Computed values

Formula  Symmetry  System  Method  Remark  Result  measured
trigonal ordered GaAs₀.₅Sb₀.₅  P3m1  -1.2% strain applied along the [11-20] axis  hybrid DFT (HSE06)  -  theoretical Eg^dir 0.172 eV; E(ε) − E(0) 1.456 meV/atom; uniaxial stress (+ tensile, − compressive) -1.466 GPa  unstrained GaAs0.5Sb0.5 (alloy, F-43m): band gap 0.81 eV
CdI2-type SiS₂  -  -  HSE06+D3(BJ)  -  theoretical Eg^dir 2.911 eV  -
hexagonal AlAgO₂  P6₃/mmc  (11-20) plane strained biaxially by -0.75%  M06-2X  -  theoretical Eg^dir 7.679 eV  -
monoclinic Al₅N₃As₂  Cm  -  hybrid DFT (HSE06)  doubtful  theoretical Eg^dir 0.372 eV  -
monoclinic K₂S₂O₅  P2₁/m  biaxially strained by -2.25% in the (001) plane, cell otherwise fixed  DFT-LDA  -  theoretical Eg^dir 3.508 eV  -
rhombohedral AcKSeTe  R3m  -  DFT (r2SCAN)  -  theoretical Eg^dir 2.753 eV  -
tetragonal LaCaS₂F  P4/nmm  -  vdW-DF-cx  doubtful: the gap is so narrow that the bands may be crossed or inverted  theoretical Eg^dir 0.081 eV  -
Rb2HfClBr5  I4mm  -  DFT (PBEsol)  -  theoretical Eg^dir 3.080 eV  -
orthorhombic ZnCd₃RbPAs₂  Pmm2  constrained to the RbMg₃ZnPAs₂ lattice  hybrid DFT (HSE06)  -  theoretical Eg^dir 0.899 eV  -
tetragonal InO  I4/mmm  -  DFT (r2SCAN)  -  theoretical Eg^dir 1.054 eV  -
CdGaAsS  R3m  -  rSCAN  -  theoretical Eg^dir 0.981 eV  -
triclinic Sc₂Hg₂Ag₂TeS₅  P1  -  hybrid DFT (HSE06)  -  theoretical Eg^dir 1.601 eV  -